crystal, case, functional, remark, result
"amorphous C96H54 (a-C:H, [H] = 36 at.%)", "reaction C=C + HBr → C(Br)-CH of one molecule with one C=C bond, at one 1.34 Å bond picked as typical, with the attacked C bonded to 1 H and 2 C, and the double bond's other C to 3 C at angles of 114° and 123° to the bond, with the molecule beside it, before it reacts", r2SCAN+rVV10, the glass is a bond-switching model; other bonds change too; the molecule is no longer intact at the start, distance from the attacked C to the double bond's other C 1.51 Å; C–Br distance (attacked atom to the molecule's Br) 3.96 Å; separation between the incoming molecule's Br and the transferred H 2.29 Å; distance from the double bond's other C to the transferred H 1.10 Å
[Mn(C3H3O4)(H2O)4]+ (solvent: water), "octahedral, sextet, ligand bound by 2 carboxyl O, protonated at carboxyl O; ligand, in any protonation state: malonate", ωB97M-V/SMD//B3LYP-D4 with 12 explicit outer waters, -, Σq_IAO(outer H2O) 0.35 e
an extra Ti atom in hydrogenated amorphous silicon carbonitride (SiCN:H) with 39% H, "charge +1, Fermi level at mid-gap, mean over cells' lowest sites", PBEsol on r2SCAN geometries, not checked against measurements; the glass is a bond-switching model, solution energy with respect to elemental bulk Ti 0.77 eV; incorporation energy relative to an isolated Ti atom -5.05 eV
adsorbed SiH2Cl2 → adsorbed SiHCl2 + adsorbed H on Ni/Si-terminated NiSi(111) bearing 0.6 iPr-dad ligands per nm², "1.54 nm² cell, iPr-dad: 1,4-diisopropyl-1,4-diazabutadiene", r2SCAN+rVV10//rev-vdW-DF2, not checked against measurements, ΔE_rxn (species adsorbed separately) -1.60 eV